[HSE06 with spin-orbit coupling] Ge3As2Te6 (R3m, #160): HSE06 band gap including spin-orbit coupling = 0.00 eV